Computed values

compound; space group; case; method; remark; result
an antiparallel bilayer of CdCl2 on ZrSe2 midway between AbC AcB and AbC BaC stacking; -; sites lettered from the bottom, anions in capitals, strained to a common lattice; HSE06-D3(BJ) on r²SCAN+rVV10 geometries; not checked against measurements; change in electrostatic potential from the bottom vacuum to the top vacuum 48.3 mV
gas-phase reaction of Al(CH₃)₃ with CH₃C(O)OH to form Al(CH₃C(O)O)(CH₃)₂ by proton transfer and CH₄ elimination; -; -; PW6B95-D3(BJ)//ωB97X-D3(BJ); -; molar reaction enthalpy ΔrH at T = 298 K -225.6 kJ mol⁻¹
reaction Ti(C₆H₆)* → Ti* + C₆H₆* on N/Ti-terminated TiN(100); -; -; harmonic transition-state theory on rev-vdW-DF2; this method missed its lab check on barriers; "base-10 logarithm of the forward reaction rate constant in s⁻¹ at 200 °C -6.2; base-10 logarithm of the forward reaction rate constant in s⁻¹ at 300 °C -2.8; base-10 logarithm of the forward reaction rate constant in s⁻¹ at 400 °C -0.3; 300 °C reverse rate constant per site at unit coverages, log10(k/s⁻¹) 11.8"
gaseous dmap; -; name: 1-dimethylamino-2-propoxyl radical; G0W0@ωB97X-D3(BJ)//ωB97X-D3(BJ); not checked against measurements; "EB of occupied level 7 (numbered from the HOMO, degenerate levels grouped) 13.0 eV; EB of occupied level 8 (numbered from the HOMO, degenerate levels grouped) 13.3 eV; EB of occupied level 9 (numbered from the HOMO, degenerate levels grouped) 13.6 eV; EB of occupied level 10 (numbered from the HOMO, degenerate levels grouped) 14.0 eV; EB of occupied level 11 (numbered from the HOMO, degenerate levels grouped) 14.1 eV; EB of occupied level 12 (numbered from the HOMO, degenerate levels grouped) 14.4 eV"
molybdenum disilicide (MoSi₂); I4/mmm, No. 139; (001) cleavage with Hf replacing Mo atoms at the fracture plane, C11b structure, 2.44 Hf per nm² or 1 per 4 primitive cells of the plane, neutral cell, cut between atomic planes 1.33 Å apart, with Si outermost on both sides; PBEsol on rescaled r²SCAN geometries; not checked against measurements; "change in relaxed work of separation per Hf atom (bulk-to-surface segregation energy, negative if embrittling) -1.37 eV; relative change in relaxed work of separation with respect to the pure crystal -10.2 %; relaxed work of separation W_sep (both surfaces combined) 4.74 J m⁻²"
dissociation of adsorbed BH₃ into BH₂* and H* on Ir(111) bearing 1.9 hexafluoroacetylacetonate per nm²; -; 1.61 nm² cell, hfac: hexafluoroacetylacetonate; RPBE//rev-vdW-DF2; no saddle was found on the path; "activation energy along the proposed path, from the adsorbed reactant 0.23 eV; ΔE from the separately adsorbed products to the top of the proposed path 0.17 eV"
ordered Hf₀.₅Zr₀.₅O₂; P1̄, No. 2; rhodium on the zirconium site (Rh_Zr), an ordered alloy; DD-RSH-CAM; this charge state isn't settled; "d_min(Rh–O), q = 0 1.90 angstrom; Δr(Rh) from the lattice site, q = 0 0.24 angstrom; d_min(Rh–O), q = -1 1.96 angstrom; Δr(Rh) from the lattice site, q = -1 0.29 angstrom; d_min(Rh–O), q = -2 2.00 angstrom; Δr(Rh) from the lattice site, q = -2 0.33 angstrom"
rock salt magnesium oxide; -; osmium on the magnesium site (Os_Mg), net spin 2 μB at charge +2 and 1 μB at charge +1; DD-r²SCAN; -; "trap level Et − Ev (+2/+1) 3.53 eV; trap depth Ec − Et (+2/+1) 5.09 eV"
P on Si's site near the interface of HfO2 on Si(001); -; 0.4 Å into the Si from interface 1, the upper (001) face of Si against HfO2; HSE06; "one site in one model; one charge is only metastable; includes a wider rearrangement of the stack; this method missed its lab check"; E(+1/0) − EV, with EV of Si 1.80 eV
AlI3 adsorbed on Al-terminated θ-CuAl2(001) precovered with 6.8 I per nm²; -; 1.46 nm² cell; r²SCAN+rVV10//rev-vdW-DF2; "the same calculation in rev-vdW-DF2 missed its lab check on clean surfaces; the surface itself rearranges"; adsorption energy (negative values indicate binding) -0.55 eV
amorphous multicomponent oxide with In, Ga and Zn cations in a mole ratio of 5:1:6; -; "O atom (bonded to 4 In; 2.49 Å from the defect) at interstitial H (charge +1; as a hydroxyl; nearest metals In at 2.6 Å, In at 2.6 Å, Zn at 2.7 Å, Zn at 2.7 Å and In at 3.0 Å)"; r²SCAN; "not checked against measurements; a learned potential made the glass; without the cell's charged background, about 0.2 eV higher per unit of positive charge; with the core hole its sign may differ"; "initial-state chemical shift of the O 1s binding energy from its mean in the defect-free film 0.12 eV; initial-state chemical shift of the O 1s XPS binding energy from the same atom's defect-free value 0.07 eV"
clean AlAs(001)-c(4×4)β; -; reaction PH3(g) → PH2* + H* (dissociative adsorption) at the two atoms of one dimer (bare As and bare As), the dimer is the middle one of its block, 1.28 nm² cell; r²SCAN+rVV10; "not checked against measurements; other bonds change too"; final-state energy referenced to the separated reactants 1.07 eV
a-GaZnO (Ga:Zn = 5:1); -; "O atom (bonded to 1 Ga and 2 Zn; to 2 Ga and 1 Zn without the defect; 3.64 Å from the defect) at interstitial H (charge +1; as a hydroxyl; nearest metals Ga at 2.4 Å, Zn at 2.5 Å, Ga at 3.0 Å, Ga at 3.1 Å and Ga at 3.2 Å)"; LAK on r²SCAN geometries; "such values missed their lab check; a learned potential made the glass"; electric quadrupole coupling constant C_Q of the O-17 nucleus 4.23 MHz
bixbyite indium oxide; -; manganese on the indium site (Mn_In), C2-symmetric In site, charge +2, 2 unpaired electrons, no free-carrier scattering, 1e20 defects/cm³; PBEsol (partly with r²SCAN force constants) + T-matrix and Boltzmann transport; "the same calculation in r2SCAN missed its lab check on dopants that give free carriers; the defect's scattering is probably a little low; leaves out scattering by the defect's spin or reorientation"; "lattice thermal conductivity suppression (1 − κL/κL,0) at 300 K 13 %; additional thermal resistivity at 300 K 12 m K/kW"
argon diffusing through bulk rhodium; -; -; PBEsol; the same calculation in r2SCAN missed its lab check; vacancy-mediated migration barrier of substitutional Ar on Rh sites, as an Ar–vacancy pair 2.48 eV
zinc-blende GaP; F-43m; Si on Ga's site next to Si on Ga's site, charge +1, C2v symmetry, local vibrational mode: the 3rd highest of 6, shared by the defect's Si and Si; RPBE at r²SCAN's lattice; -; harmonic frequency calculated in the 64-atom host supercell with one k-point 451 1/cm
a-InZnO (In:Zn = 1:5); -; "Zn atom (bonded to 4 O; 3.56 Å from the defect) at an O vacancy holding one H (charge +1; as H on metal; the missing O was bonded to 4 Zn; nearest metals Zn at 1.9 Å, Zn at 2.0 Å, Zn at 2.2 Å, Zn at 2.3 Å and Zn at 2.7 Å)"; r²SCAN; "not checked against measurements; a learned potential made the glass; without the cell's charged background, about 0.2 eV higher per unit of positive charge; with the core hole its sign may differ"; "initial-state chemical shift of the Zn 1s binding energy from its mean in the defect-free film 0.14 eV; initial-state chemical shift of the Zn 1s XPS binding energy from the same atom's defect-free value 0.18 eV"
hydroxylated anatase TiO2(001), with 4.7 terminal OH per nm²; -; reaction OH* + phenol → OPh* + H2O (surface group's replacement), 1.28 nm² cell; transition-state theory on rev-vdW-DF2//r²SCAN+rVV10; "not checked against measurements; the products lie above the transition state"; "log10 of the gas-surface reaction rate in s⁻¹ per free site at a reactant gas pressure of 1 Torr and 100 °C 2.6; log10 of the gas-surface reaction rate in s⁻¹ per free site at a reactant gas pressure of 1 Torr and 200 °C 2.1; log10 of the gas-surface reaction rate in s⁻¹ per free site at a reactant gas pressure of 1 Torr and 300 °C 1.7; log10 of the gas-surface reaction rate in s⁻¹ per free site at a reactant gas pressure of 1 Torr and 400 °C 1.5; lg(k/s⁻¹), adsorbed state → TS, at 100 °C 5.3; lg(k/s⁻¹), adsorbed state → TS, at 200 °C 6.8"
beta-ZrF₄ (100); -; "ligand transfer F* + TiCl4 → Cl* + TiFCl3, which hands Cl to a top Zr atom (originally bonded to 6 F; already with 2 Cl in place of as many F), 1.54 nm² cell"; ωB97M-V//r²SCAN+rVV10; "not checked against measurements; other bonds change too"; "net reaction energy including product desorption, relative to the separated reactants 0.20 eV; reaction energy before product desorption, relative to the separated reactants -0.95 eV; desorption energy of the gaseous reaction product 1.15 eV"
polar orthorhombic (Pca21) Hf₀.₅Zr₀.₅O₂ with Sc on 9.38% of the cation sites and V on 9.38% of the cation sites; -; stress-free, one quasi-random Hf13Zr13Sc3V3O64 cell, uniform polarization reversal through the tetragonal structure; PBEsol; not checked against measurements; "ferroelectric switching barrier 39.4 meV per formula unit; end-point energy difference of the switching path (final minus initial) at fixed dopant arrangement 0.3 meV per formula unit; ½ΔP on switching, c-axis component 44.6 μC cm⁻²"
reaction 2 Ni(EtCp)2(g) + 3 Al(CH3)3(g) + 5/2 H2(g) → Ni2Al3(s) + 4 cyclo[C(CHCH3)CHCHCHCH](g) + 9 CH4(g); -; -; rev-vdW-DF2; this method missed its lab check, putting depositions too far uphill; "E_elec(products) − E_elec(reactants) -6.28 eV; free energy of reaction, ΔGr, at 200 °C and a partial pressure of 1 bar for each gas -8.84 eV; free energy of reaction, ΔGr, at 300 °C and a partial pressure of 1 bar for each gas -9.41 eV; free energy of reaction, ΔGr, at 400 °C and a partial pressure of 1 bar for each gas -9.95 eV"
tantalum (Ta); Im3̄m, No. 229; substitutional Zr on the Ta site at the 1/2⟨111⟩ edge dislocation, Burgers vector 1/2⟨111⟩, line along ⟨112⟩, glide plane (110), one defect per 8.0 Å of line; RPBE on PBEsol geometries; the same calculation in r2SCAN missed its lab check; binding energy to the dislocation (positive = attractive) 0.59 eV
Y on Hf's site in a stack of amorphous HfO₂ between TiN(001) electrodes with 5.2 more O per nm²; -; 2.8 Å from the electrode's outer plane at interface 1, at a site bonded to 1 N + 7 O, 8.6×10¹³ per cm²; HSE06; "one site in one model; a hybrid's energy for a metal is a doubtful reference; not checked against measurements"; E_f(EF = EF,electrode) relative to hcp Y and hcp Hf -0.08 eV
monoclinic zirconia; P2₁/c, No. 14; fluorine-germanium pair (Fᵢ–Ge_Zr), charge 0, spin 1/2, about C1 symmetry, nucleus: Zr with 7 O at 2.08 to 2.36 Å and 1 F at 2.15 Å, 2.21 Å from the atom with the most spin; HSE06; "a lower, rearranged state exists; the isotropic part lacks core polarization"; ⁹¹Zr anisotropic hyperfine coupling constant b (A∥ = a + 2b) 0.77 MHz